Simulation summary

Q: What does PBEsol give for monoclinic ordered Sc0.4In0.2Al0.4N (C2/m) (+2% biaxial strain in the (001) plane, other dimensions held)?
A: The lowest optical phonon at the zone centre (negative if imaginary) is 74.86 cm⁻¹, the mean electronic relative permittivity is 8.023 and the long-wavelength refractive index (mean over directions) is 2.833.

Task: estimate the SCAN0 result for orthorhombic Ge2N2O (Imm2) (+1.6% biaxial strain in the (001) plane, other dimensions held).
Answer: calculated smallest direct gap 5.120 eV

Task: estimate the r2SCAN result for tetragonal W2TaMo3 (P4mm).
Answer: volume 16.1 Å³ per atom

Q: What does LDA give for monoclinic InGaAl4Te6 (Cm) (remark: doubtful: it includes the strain energy of another functional's geometry)?
A: The energy of mixing from GaAl2Te3 and InAl2Te3 in the C2/m structure is 2.479 meV/atom.

Task: estimate the PBEsol result for GaB3As3Sb (Cm) (remark: without LO-TO splitting).
Answer: highest zone-center phonon frequency 630 cm⁻¹

Task: estimate the PET-OMat-S (machine-learned potential) result for Ga4Se3S5 (P1) (+1.2% biaxial strain in the (001) plane).
Answer: energy relative to the unstrained cell 1.792 meV/atom and mean in-plane stress, positive in tension 0.391 GPa

Q: What does MACE-MPA-0 (machine-learned potential) give for hexagonal TaVGe (P-62m)?
A: The elastic Debye temperature is 388.3 K.

Q: What does rVV10 give for trigonal Sn2As2Te5 (P-3m1)?
A: The elastic constant C33 is 49.34 GPa, the elastic constant C44 is 34.73 GPa and the Poisson's ratio (Hill average) is 0.243.

Q: What does HISS give for trigonal In3Al3P2Sb4 (P3m1) (at 6 GPa)?
A: The calculated smallest direct gap is 0.653 eV.

Q: What does HSE06 give for trigonal HfNbMoN3 (P312)?
A: The density of states within about 0.4 eV of the Fermi level is 0.140 states/eV per atom.

Task: estimate the r²SCAN+rVV10 result for PdAg2Sn4 (R-3m).
Answer: volume 22.8 Å³ per atom

Task: estimate the r2SCAN result for orthorhombic Nb2CuSi2 (Immm).
Answer: resistivity at 300 K 23.6 μΩ cm

Task: estimate the r²SCAN+SOC result for tetragonal NaLiCdSnTe4 (I-4).
Answer: calculated band gap 1.50 eV

Q: What does LDA give for rhombohedral Li2TaBiO6 (R3) (+1.5% biaxial strain in the (0001) plane, other dimensions held)?
A: The calculated band gap is 1.43 eV.

Task: estimate the HSE06 result for perovskite Ti3AlC (+2.25% uniaxial strain along [110]) (remark: without LO-TO splitting).
Answer: highest zone-center phonon frequency 725 cm⁻¹

Task: estimate the AM05 result for monoclinic Au2PbSb2 (C2/m).
Answer: calculated band gap 0.00 eV

Q: What does LDA give for NaGeP (R3m)?
A: The elastic constant C13 is 18.42 GPa, the elastic constant C33 is 71.50 GPa, the elastic constant C44 is 17.65 GPa, the Poisson's ratio (Hill average) is 0.236, the longitudinal speed of sound in a polycrystal is 5.027 km/s and the transverse speed of sound in a polycrystal is 2.956 km/s.

Q: What does MACE-MPA-0 (machine-learned potential) give for orthorhombic Nb2PtAu (Cmmm) (remark: without LO-TO splitting)?
A: The highest zone-center phonon frequency is 204 cm⁻¹.

Task: estimate the BEEF-vdW result for monoclinic LuInSe2 (Cm).
Answer: volume 29.0 Å³ per atom

Task: estimate the HISS result for tetragonal HfAlC2 (P4/mmm).
Answer: elastic Debye temperature 515.3 K

Q: What does rVV10 give for monoclinic CuC2N2S2 (C2/m)?
A: The net magnetic moment is 0.14 μB per atom.

Q: What does MACE-MPA-0 (machine-learned potential) give for Mn5Ga (Cmmm) (remark: doubtful: it relaxed to a cell whose proportions differ from the given one's by over 8%)?
A: The lowest optical phonon at the zone centre (negative if imaginary) is 113.9 cm⁻¹.

Task: estimate the PET-MAD-S 1.6 (machine-learned potential) result for KNa2H2F (Amm2).
Answer: formation energy -1.13 eV per atom

Task: estimate the SOGGA11 result for tetragonal Mg2Sc2Co (I4/mmm).
Answer: volume 21.6 Å³ per atom

Q: What does MACE-MPA-0 (machine-learned potential) give for tetragonal CaTa2O6 (P4/mmm)?
A: The lowest optical phonon at the zone centre (negative if imaginary) is -53.01 cm⁻¹.

Q: What does SevenNet-l3i5 (machine-learned potential) give for Ti3HfCN3 (P4/mmm)?
A: The lowest optical phonon at the zone centre (negative if imaginary) is 142.5 cm⁻¹.

Q: What does HSE06+BSE give for orthorhombic Mg2HfO4 (Imma)?
A: The binding energy of the lowest direct exciton is 1.069 eV, the energy of the lowest bright exciton is 5.200 eV and the refractive index at 589 nm with excitons is 1.871.

Task: estimate the HISS result for tetragonal MgTi2Cr (P4/mmm).
Answer: lowest optical phonon at the zone centre (negative if imaginary) 135.2 cm⁻¹

Q: What does LDA (VWN) give for monoclinic Y2ScPt6Pd3 (C2/m) (+1.5% biaxial strain in the (010) plane)?
A: The calculated band gap is 0.00 eV.

Task: estimate the r2SCAN result for AlB4N5 (Imm2) (remark: doubtful).
Answer: mean electron effective mass 0.40 electron masses

Task: estimate the rMGGAC result for Mg2CdZnSe4 (Cm) (+1.6% biaxial strain in the (001) plane).
Answer: calculated smallest direct gap 2.876 eV

Q: What does r²SCAN+D3(BJ)-ATM give for orthorhombic LaAu2Cd2 (Fmmm)?
A: The volume is 23.2 Å³ per atom.